{"compound": "Ba2CuGa", "space_group": "R3m, no. 160", "method": "rev-vdW-DF2", "exfoliation energy [meV/Å²]": 24.8}
{"compound": "V", "space_group": "Im-3m", "method": "phonons alone in PBEsol, at 300 K", "mean free path of electrons at 300 K [nm]": 1.7}
{"compound": "LaRhSe3", "space_group": "Pnma, no. 62", "system": "temperature: 300, grain: 10", "method": "Boltzmann equation in PET-MAD, on a structure that the potential relaxed and DFT didn't", "share of the lattice thermal conductivity that is tunnelling between modes at 300 K by the Boltzmann equation in a learned potential [%]": 3.24, "share of the heat-carrying phonons' scattering that is by four-phonon collisions at 300 K by the Boltzmann equation in a learned potential [%]": 6.6, "free path beyond which half of the heat is carried at 300 K by the Boltzmann equation in a learned potential [nm]": 25.8, "lattice thermal conductivity along a at 300 K by the Boltzmann equation in a learned potential [W/(m K)]": 3.01, "lattice thermal conductivity along b at 300 K by the Boltzmann equation in a learned potential [W/(m K)]": 7.66, "lattice thermal conductivity along c at 300 K by the Boltzmann equation in a learned potential [W/(m K)]": 2.17}
{"compound": "Ba3Ti3O8", "space_group": "C2/m", "method": "r²SCAN", "mean ε2 of the transitions between bands from 800 to 2500 nm": 4.3, "mean absorption of a small sphere in water from 700 to 1350 nm [μm² per μm³]": 9.7, "mean absorption of a small sphere in water from 400 to 700 nm [μm² per μm³]": 6.7}
{"compound": "Ti3GaC2", "space_group": "P63/mmc", "method": "r²SCAN", "formation energy [eV/atom]": -0.93}
{"compound": "chalcopyrite AgGaS2", "space_group": "I-42d", "system": "bands: hse06, direction: fastest, kelvin: 300, field: 100, length: 50", "method": "ensemble Monte Carlo (on r2SCAN's valleys corrected by HSE06)", "maximum drift velocity of electrons [10⁷ cm/s]": 1.93, "field at which electrons reach 90% of their maximum velocity [kV/cm]": 40, "mean velocity of electrons over their first 50 nm at 100 kV/cm [10⁷ cm/s]": 2.57, "electron mobility along the field by Monte Carlo [cm²/(V s)]": 640}
{"compound": "CaPb3Se4", "space_group": "Cmmm", "system": "(201) surface", "method": "r²SCAN", "ionization energy [eV]": 4.62}
{"compound": "HoTaO4", "space_group": "C2/c", "method": "r²SCAN", "bulk modulus [GPa]": 171}